First-principles data

At the r2SCAN+rVV10 level, Sr-doped antipolar orthorhombic Pbca Hf0.5Zr0.5O2 with 3.12% Sr on the cation sites and 1.56% charge-compensating O vacancies on the O sites (on a (111) polar-phase template at -2% epitaxial strain, in its own energetically favored orientation, one Zr16Hf15SrO63 quasirandom configuration) shows an effective coordination number of Sr of 6.1, an average length of bonds to Sr of 2.440 Å, an effective coordination number of Hf of 6.7, an average length of bonds to Hf of 2.115 Å, an effective coordination number of Zr of 6.7 and an average length of bonds to Zr of 2.135 Å.
According to rev-vdW-DF2//r2SCAN+rVV10, the removal of one surface atom as RuCl4(g) on initially unpassivated ruthenium (10-10) surface with chlorine adsorbed to an areal density of 13.1 atoms/nm² (surface unit cell of 0.92 nm²) (remark: not checked against measurements; a rebuilt layer, which a real surface needn't reach; an upper bound; r2SCAN+rVV10's magnetism here may be an artefact) has a ΔE_removal at the most favorable site found, with any ligands drawn from the surface of 0.56 eV.
At the DFT-r2SCAN level, a defect pair of an oxygen interstitial and a native carbon interstitial in 4H-SiC in P6_3mc, no. 186 (4H polytype, charge -2, C1 symmetry, local vibrational mode: the 2nd highest of 4 found about its light atoms) shows a harmonic vibrational frequency shift on substituting ¹³C for the defect's ¹²C of -16.9 cm^-1, a Δω_harm (¹⁶O → ¹⁸O at the defect O) of -3.4 cm^-1 and a harmonic isotopic shift Δν relative to ¹²C on ¹³C labeling of a single site 1.47 Å from the C of the defect of -16.4 cm^-1.
At the r2SCAN+rVV10 level, the band of the rock of CH3 bonded to Ge (mixed with the scissor of GeH2 bonded to C and Si; the lower in wavenumber of 2 such; one mode per cell) at the reacting site after the step GeH3CH3(g) → GeH2CH3* + H* (at the two atoms of one dimer (bare Si and bare Si)) on bare Si(001)-2×1 (2.4 nm² supercell) (remark: the product may have lower forms) shows a contribution of the assigned motion to the band of 68 %.
According to DFT-HSE06, F on O's site next to a vacancy of O in HfSiO4 in I41/amd (charge -2, spin 1/2, about Cs symmetry, nucleus: O with 1 Si at 1.75 Å and 2 Hf at 2.08 to 2.20 Å, 3.91 Å from the atom with the most spin, mean of 2 alike) has a ¹⁷O principal hyperfine coupling constant (smallest in magnitude) of -20.3 MHz, a principal component of A(¹⁷O) with the second-largest magnitude of -20.8 MHz, a largest-magnitude principal value of the ¹⁷O hyperfine tensor of -25.3 MHz and a core spin-polarisation contribution to A_iso(¹⁷O) of 0.46 MHz.
At the PBEsol ΔSCF on r2SCAN+rVV10 geometries level, a C atom (in C13H17O4Zr; bonded to H, O and 2 C; one of 2 alike) of the adsorbed product of the step O-Zr(MeCp)2(OMe)* + O3 → O-Zr(MeCp)(OMe)(MeCpO3)* (earlier: Zr(MeCp)2Me(OMe) binds at O-H and loses Me as CH4) on α-cristobalite SiO2(101) with 4.9 Q³ silanols/nm² (surface coverage 0.61 nm⁻²) (remark: not checked against measurements; the product may have lower forms) shows a core-level C 1s binding-energy shift (relative to C bonded to H, 2 C and Zr in gaseous Zr(MeCp)2Me(OMe), a mean over 4 such atoms) of 2.35 eV.
According to DFT-HSE06, silver interstitial near the heterointerface of an amorphous HfO2 film on amorphous InGaZn4O7 (located 3.7 Å inside the amorphous InGaZn4O7 layer from interface 2, coordinated by 4 O at charge +5 and by 3 O + 3 Zn at charge +1) (remark: one site in one model; the defect moves or rebonds away from this site; its depth differs with its charge; this method missed its lab check) has an A_iso(107Ag) of the atom with the highest spin population, q = +2 of 17.5 MHz.
According to TASK, near-interface O vacancy in HfSiO4/Si(001) (0.7 Å into amorphous HfSiO4 from interface 2 = lower (001) Si face against HfSiO4, 2 Hf + 1 Si coordinated site) (remark: one site in one model; shallow levels aren't counted) has a charge state stable for all Fermi levels in the Si band gap of 0.00 e.
According to r2SCAN+rVV10, 5-atom Pt nucleus on a Rh(111) substrate (no chemical reaction with the support) (remark: this method missed its lab check; a larger cell may hold a lower, longer shape; the program warned about an electronic state; the slab's magnetism may be an artefact) has an E(heaped or upright) − E(flat-lying) of 1.00 eV.
At the rev-vdW-DF2 level, the reaction Mo((CH3)3CN)Cl2* → Mo((CH3)3CN)Cl* + Cl* on Mo(110) (remark: this method missed its lab check; a bond is so stretched that an adsorbate may be little more than its pieces; no saddle, as the path falls straight to the products; the top lies below the separated reactants or products) shows a forward barrier on the proposed reaction coordinate, measured from the adsorbed reactant of -0.08 eV.
At the DFT-r2SCAN level, the recoil ejection of Hf from the surface of a-HfO2 with each replaced O exchanged for 2 F, 0.8 per nm², starting from the bare surface (Hf pushed directly away from the surface along its normal, 5 Hf-O and 1 Hf-F bonds holding it, 1.08 Å beneath the uppermost atom, 1.19 nm² cell at 0 K) (remark: not checked against measurements; a learned potential made the glass) shows an unrelaxed removal energy of neutral Hf (all atoms fixed) of 24.62 eV.
According to r2SCAN on HSE06 geometries, Y on Zr's site next to interstitial H in monoclinic ZrO2 in P21/c (charge -1, spin 1/2, about C1 symmetry, nucleus: Y with 7 O at 2.16 to 2.36 Å, part of the defect, 4.25 Å from the atom with the most spin) (remark: this charge is never the stable one) has an atomic spin population (Voronoi partitioning) of 0.000 electrons.
According to TASK, substitutional Zr on the Si site near the interface of orthorhombic Hf0.5Zr0.5O2(100) on amorphous SiO2 (interface 1, depth 2.0 Å into a-SiO2, 4 oxygen neighbors) (remark: one site in one model; shallow levels aren't counted) has a stable charge across the gap of orthorhombic Hf0.5Zr0.5O2 of 0.00 e.
According to PBEsol ΔSCF on r2SCAN+rVV10 geometries, an N atom (in C16H41N4Ta; bonded to C and Ta) of reacted Ta(NtBu)(NEt2)3 (turned into C16H41N4Ta (with H2 from the slab, on O)) on amorphous Al2O3 surface at a coverage of 7.2 OH per nm² (surface coverage 0.45 nm⁻²) (remark: not checked against measurements; one small patch, and a learned potential made the glass; the surface is metastable, as it has a lower form; other products may be lower) has a core-level N 1s binding-energy shift (relative to N bonded to C and Ta in gaseous Ta(NtBu)(NEt2)3) of -0.04 eV.
According to DFT-r2SCAN, cadmium diffusing interstitially in NbSi2 in P6_222, no. 180 (remark: not checked against measurements) has an activation energy for migration in the [001] direction of 1.23 eV, a migration energy for three-dimensional diffusion of 1.26 eV and a dissolution energy of Cd at the rate-limiting saddle point (reference: bulk cadmium) of 6.52 eV.
At the PBEsol (partly with r2SCAN force constants) + T-matrix and Boltzmann transport level, B on Ga's site in α-Ga2O3 in R-3c (charge +4, B relaxed off the site, no free-carrier scattering, 1e20 defects/cm³) (remark: the same calculation in r2SCAN missed its lab check on dopants that give free carriers; the defect's scattering is probably a little low; rough, as an atom is too loosely held to be harmonic) shows a phonon thermal conductivity normal to the c-axis at room temperature of 8.54 W m⁻¹ K⁻¹ and a lattice contribution to the thermal conductivity in the c direction at room temperature of 9.89 W m⁻¹ K⁻¹.
At the HSE06//r2SCAN+rVV10 level, the removal of one surface atom as CCl2(g) on clean C(100)-(2×1) surface of diamond, with symmetric dimers, after uptake of 2.0 Cl atoms/nm² (surface unit cell of 1.01 nm²) (remark: not checked against measurements; an upper bound; r2SCAN+rVV10's magnetism here may be an artefact) shows a ΔE_removal at the most favorable site found, with any ligands drawn from the surface of 9.20 eV.
According to DFT-r2SCAN, a defect pair of a silicon atom occupying a gallium lattice site and a calcium atom occupying a gallium lattice site in wurtzite GaN in P6_3mc, no. 186 (charge 0, C1 symmetry, local vibrational mode: the 9th highest of 9, in a phonon gap) has a kinetic energy distribution (KED) fraction for the Si atom in the defect of 0.42, a normalized kinetic energy distribution (KED) weight in the mode for a neighboring N atom 1.80 Å away from the defect's Si of 0.12, a normalized kinetic energy distribution (KED) weight in the mode for a neighboring N atom 1.79 Å away from the defect's Si of 0.06, a normalized kinetic energy distribution (KED) weight in the mode for a neighboring N atom 1.78 Å away from the defect's Si of 0.06, a normalized kinetic energy distribution (KED) weight in the mode for a neighboring N atom 1.72 Å away from the defect's Si of 0.03 and a tilt of the defect Si atom's oscillation direction away from the c-axis of 16 degrees.
According to PBE0-D3(BJ)//ωB97X-D3(BJ), the reactant complex of the gas-phase protolysis Ta(CH3)2(OH)Cl2 + H2O → Ta(CH3)(OH)2Cl2 + CH4 (singlet) (remark: not checked against measurements) has a 298 K enthalpy referenced to the isolated reactants of -23.7 kJ/mol.
At the PBEsol on HSE06 geometries level, Au on Ga's site in InGaZnO4 in P2/m (Ga and Zn ordered in rows, charge -1, spin 1/2, about Cs symmetry, nucleus: O with 1 Ga at 1.82 Å, 2 Zn at 1.92 to 2.12 Å and 1 Au at 2.26 Å, 2.26 Å from the atom with the most spin, mean of 2 alike) shows an isotropic part of the ¹⁷O hyperfine tensor of -48.3 MHz, an A_dip(¹⁷O) (A∥ = A_iso + 2A_dip) of -16.4 MHz, an e²qQ/h for ¹⁷O of 3.10 MHz and an atomic spin population (Voronoi partitioning) of 0.104 electrons.
According to B3LYP-D4/C-PCM, the first transition state in the aqueous cleavage of the Si-Sb bond of SiF3-SbH2 (a cluster model of antimony-doped silicon) by water (3 further explicit waters, in pure water, associative path; at this point: Si-O forms and H transfer) has a Si-Sb bond distance (bond to the leaving group) of 2.599 Å, an imaginary-mode frequency ν_i (magnitude) of 195 cm^-1, a bond-forming Si–O distance of 2.258 Å and a ∠(forming bond, bond to LG) of 175 degrees.
According to LAK ΔSCF on r2SCAN geometries, an O atom (of a hydroxyl; neighbours Ga at 1.98 Å (which has 6 O), In at 2.23 Å (7 O); H at 0.964 Å; 0.96 Å from the defect) at interstitial H (charge -1; as a hydroxyl; nearest metals Ga at 2.6 Å, In at 2.7 Å, Ga at 2.8 Å, Ga at 3.1 Å and Ga at 3.2 Å) in amorphous indium gallium oxide with an atomic In:Ga ratio of 1:5 (remark: a learned potential made the glass; metals trap two of the electrons, and in HSE06 such forms are almost never as stable as charge +1; includes a lasting rearrangement of the glass; without the cell's charged background, about 0.2 eV higher per unit of positive charge) has an O 1s binding energy relative to the average for oxygen in the defect-free film of 0.80 eV.
At the HSE06 ΔSCF level, a Ga atom (bonded to 3 N at 1.85 to 1.99 Å; 1.9 Å from the defect's centre; 1.4 Å into the Al0.25Ga0.75N from the interface at the N face (000-1) of Al0.25Ga0.75N) at an N vacancy (charge +1; 0.8 Å into the Al0.25Ga0.75N from the interface at the N face (000-1) of Al0.25Ga0.75N) in a stack of Si3N4 on the polar faces of Al0.25Ga0.75N (remark: atoms' shifts narrowly missed their lab check; one small model of the interface) shows a Ga 2p core-level shift relative to the same atom in the defect-free structure of 0.57 eV.
According to DFT-r2SCAN, an O atom (bonded to 3 Ga; 3.00 Å from the defect) at an O vacancy holding one H (charge -1; as H on metal; the missing O was bonded to 2 Ga and 1 Zn; nearest metals Ga at 1.8 Å, Ga at 1.8 Å, Zn at 2.4 Å, Zn at 3.0 Å and Zn at 3.3 Å) in amorphous gallium zinc oxide with an atomic Ga:Zn ratio of 1:1 (remark: not checked against measurements; a learned potential made the glass; metals trap two of the electrons; without the cell's charged background, about 0.2 eV higher per unit of positive charge; with the core hole its sign may differ) has an initial-state contribution to the O 1s binding energy shift from the average over O atoms in the defect-free film of -0.30 eV and a ΔE_B(O 1s, initial state) with respect to the same site in the defect-free cell of -0.46 eV.
According to PBEsol ΔSCF on HSE06 geometries, an In atom (bonded to 4 O at 2.02 to 2.15 Å; 2.9 Å from the defect's centre; 2.5 Å into the amorphous InGa3Zn2O8 from the interface) at an O vacancy with added N (charge +4; spin moment 1 μB; at the interface) in a stack of non-crystalline HfO2 layer over a non-crystalline InGa3Zn2O8 underlayer (remark: atoms' shifts narrowly missed their lab check; one small model of the interface; the mean of any spin-split line; includes a wider rearrangement of the stack; atoms move off their sites) has an In 3d CLS vs. mean BE inside defect-free a-InGa3Zn2O8 of 0.65 eV.
According to DFT-r2SCAN, a Ga vacancy near the interface of SiO2 on the polar faces of Al0.25Ga0.75N (3.2 Å into the Al0.25Ga0.75N from interface 1, the metal face, (0001), of Al0.25Ga0.75N against SiO2, at a site bonded to 4 N) (remark: one site in one model; the same calculation in HSE06 missed its lab check) has an E_t − E_v (0/-1), Al0.25Ga0.75N of 1.10 eV and an E_t − E_v (-1/-2), Al0.25Ga0.75N of 1.61 eV.
At the r2SCAN on HSE06 geometries level, a silver atom occupying a silicon lattice site in beta-Si3N4 (charge -2, spin 1/2, about Cs symmetry, nucleus: Si with 4 N at 1.67 to 1.74 Å, 3.06 Å from the atom with the most spin) (remark: the isotropic part lacks core polarization) shows a Fermi-contact hyperfine coupling a for silicon-29 of 7.42 MHz and an anisotropic HF interaction constant b for ²⁹Si (defined by A∥ = a + 2b) of -1.98 MHz.
According to binary-encounter-Bethe (BEB) theory on G0W0 levels//ωB97X-D3(BJ), gaseous AsCl2(OEt) (name: dichloro(ethoxy)arsine) (remark: not checked against measurements) has a Maxwellian electron-impact ionization rate coefficient at T_e = 2 eV of 3.1e-16 m³/s, a Maxwellian electron-impact ionization rate coefficient at T_e = 3 eV of 3e-15 m³/s, a Maxwellian electron-impact ionization rate coefficient at T_e = 5 eV of 2.2e-14 m³/s and a Maxwellian electron-impact ionization rate coefficient at T_e = 10 eV of 1.2e-13 m³/s.
At the PBEsol on HSE06 geometries level, a cobalt atom occupying a silicon lattice site in zinc-blende Si0.5Ge0.5 (an ordered alloy, charge 0, spin 1/2, about C3v symmetry, nucleus: Co with 4 Ge at 2.35 to 2.40 Å, part of the defect and with the most spin) (remark: another electronic state than HSE06's; may be spin-contaminated) shows an atomic spin population (Voronoi partitioning) of 0.822 electrons.
According to HSE06 on HSE06+D3(BJ) geometries, an O atom (bonded to 3 Hf at 2.02 to 2.07 Å; 5.0 Å from the defect's centre; 4.8 Å into the amorphous HfO2 from the other interface) at an O vacancy (charge 0; 4.2 Å into the amorphous HfO2 from the interface) in a stack of amorphous HfO2 on monolayer MoS2 (remark: one small model of the interface) has an IAO atomic charge of oxygen in the electronic ground state of -0.74 e.
At the HISS + transition-state theory with r2SCAN prefactors level, interstitial H in a non-crystalline In-Ga-Zn mixed oxide (In:Ga:Zn = 4:1:1 by moles of metal) (174-atom supercell, sample 6) (remark: a learned potential made the glass; the activation energy is too high, to judge by measurements) shows a log10(D [cm²/s]) (q = +1, T = 100 °C) of -25.3, a log10(D [cm²/s]) (q = +1, T = 200 °C) of -19.9, a log10(D [cm²/s]) (q = +1, T = 300 °C) of -16.3 and a log10(D [cm²/s]) (q = +1, T = 400 °C) of -13.8.
At the optB88-vdW//rev-vdW-DF2 level, scission of surface-bound CH3N(CH3)CH2CHN(CH3)CH3 into surface-bound CH3N(CH3)CH2CH and N(CH3)2 on the Co/Si termination of CoSi2(110) (remark: the same calculation in rev-vdW-DF2 missed its lab check) shows a forward activation barrier from the adsorbed reactant of 0.88 eV.